Simulation summary

At the CCSD(T)//ωB97X-D3(BJ) level, gaseous IrCl(CO)2 (name: dicarbonylchloroiridium) (remark: not checked against measurements) shows a vertical ionisation energy (VIE) of 9.69 eV, an IE_ad of 9.53 eV, a vertical electron affinity of 1.57 eV, an EA_adiab of 2.07 eV and a VDE (anion) of 2.59 eV.

According to PBE0-D3(BJ)//ωB97X-D3(BJ), gaseous Ta(NtBu)(NEtMe)2 (name: (tert-butylimido)bis(ethylmethylamido)tantalum) (remark: not checked against measurements) has a vertical ionisation energy (VIE) of 6.26 eV, an IP_ad (cation rearranges during geometry optimization) of 5.54 eV, a vertical electron affinity of 0.32 eV, an EA_adiab of 0.43 eV and a VDE (anion) of 0.45 eV.

At the PBE0-D3(BJ)//ωB97X-D3(BJ) level, gaseous ClOF (name: fluorooxochlorine) (remark: not checked against measurements) shows a vertical ionisation energy (VIE) of 10.74 eV, an IE_ad of 10.57 eV, a vertical electron affinity of 0.55 eV, an EA_adiab of 3.01 eV and a VDE (anion) of 4.11 eV.

According to ωB97M-V//ωB97X-D3(BJ), gaseous ZnMe(O2CH) (name: (formato)(methyl)zinc) (remark: not checked against measurements) has a vertical ionisation energy (VIE) of 10.52 eV, an IE_ad of 9.84 eV, an EA_adiab of 0.07 eV and a VDE (anion) of 1.16 eV.

According to CCSD(T)//ωB97X-D3(BJ), gaseous AsMe (name: methylarsenic) (remark: not checked against measurements) has a vertical ionisation energy (VIE) of 8.70 eV, a vertical electron affinity of 0.64 eV, an EA_adiab of 0.72 eV and a VDE (anion) of 0.71 eV.

At the r2SCAN-D4//ωB97X-D3(BJ) level, gaseous Hf(NMe2) (name: (dimethylamido)hafnium) (remark: not checked against measurements) shows a vertical ionisation energy (VIE) of 5.97 eV and an IE_ad of 5.88 eV.

At the ωB97M-V//ωB97X-D3(BJ) level, gaseous Hf(SiH3)(OMe)3 (name: trimethoxo(silyl)hafnium) (remark: not checked against measurements) shows a vertical ionisation energy (VIE) of 8.74 eV and an IE_ad of 7.99 eV.

At the B2GP-PLYP-D3(BJ)//ωB97X-D3(BJ) level, gaseous RuF(CO) (name: carbonylfluororuthenium) (remark: not checked against measurements; not a one-electron transition, so may not be a spectrum's first strong band) shows a vertical ionisation energy (VIE) of 9.68 eV.